Calculated properties

With rev-vdW-DF2, we obtain for C2H4/Ir(100) (A = 1.19 nm²) an adsorption energy per adsorbate averaged over the adlayer, 0.8 per square nanometre, negative if bound of -1.68 eV, an adsorption energy per adsorbate averaged over the adlayer, 1.7 per square nanometre, negative if bound of -1.67 eV, an adsorption energy per adsorbate averaged over the adlayer, 2.5 per square nanometre, negative if bound of -1.66 eV, an adsorption energy per adsorbate averaged over the adlayer, 3.4 per square nanometre, negative if bound of -1.65 eV, an adsorption energy per adsorbate averaged over the adlayer, 4.2 per square nanometre, negative if bound of -1.64 eV and an adsorption energy per adsorbate averaged over the adlayer, 5.0 per square nanometre, negative if bound of -1.55 eV. Calculations on surface-bound CO on the mixed Al/Ru-terminated (110) plane of RuAl (A = 1.01 nm²) with optB88-vdW//rev-vdW-DF2 (remark: not checked against measurements; a forced packing, past saturation) yield an adsorption energy per adsorbate averaged over the adlayer, 13.8 per square nanometre, negative if bound of -1.39 eV and an adsorption energy per adsorbate averaged over the adlayer, 15.8 per square nanometre, negative if bound of -1.02 eV.